## MnSn4 (Fmmm)
PET-OMat-S (machine-learned potential) results
formation energy: 0.04 eV per atom

## HfTi2WN4 (Pmm2)
MS-B86bl results
remark: doubtful: it includes the strain energy of another functional's geometry
formation energy: -1.17 eV per atom

## Zr4O (Pm-3m)
DFT (PBEsol) results
formation energy: -1.18 eV per atom

## Zr2TiMo3N6 (P312)
r2SCAN meta-GGA results
formation energy: -1.04 eV per atom

## Pb2Sn2Se3Te (Cm)
vdW-DF2 results
formation energy: -0.52 eV per atom

## NaIrSe2 (R3m)
DFT (PBEsol) results
formation energy: -0.57 eV per atom

## YCo2Si2 (I4/mmm)
WC results
formation energy: -0.89 eV per atom

## InAl4Sb5 (I-4)
SevenNet-l3i5 (machine-learned potential) results
formation energy: -0.16 eV per atom

## Ti2Pt2GeSi (P-4m2)
TPSS results
formation energy: -0.84 eV per atom

## ScIn5N6 (P3m1)
DFT (PBEsol) results
formation energy: -0.28 eV per atom

## L12 VPd3
HSE06 hybrid DFT results
remark: doubtful
formation energy: -0.44 eV per atom

## LaIrSn3 (I4mm)
PET-OMAD-S (machine-learned potential) results
formation energy: -0.60 eV per atom

## Mg2LaPtGa (I4mm)
HSE06 hybrid DFT results
remark: doubtful: it includes the strain energy of another functional's geometry
formation energy: -0.74 eV per atom

## ScAlN2 (Pmmn)
DFT (PBEsol) results
formation energy: -1.65 eV per atom

## Cs3RbBr3I (Amm2)
AM05 results
formation energy: -1.98 eV per atom

## ZrIrCu (Cmcm)
OFR2 results
formation energy: -0.63 eV per atom